Computed values

## Y₃Cu₃Al₈ (Immm)
DFT-r2SCAN results
mean Bader charge on yttrium atoms: 1.54 e
mean Bader charge on copper atoms: -1.61 e
mean Bader charge on aluminum atoms: 0.03 e

## InTiIrO₆ (P4₂nm)
DFT-r2SCAN results
number of electrons in occupied 5s states per In atom: 0.5
band center ε_5s − E_VBM of occupied In states: -5.88 eV
number of electrons in occupied 5p states per In atom: 0.6
band center ε_5p − E_VBM of occupied In states: -4.63 eV
number of electrons in occupied 3d states per Ti atom: 1.9
band center ε_3d − E_VBM of occupied Ti states: -4.06 eV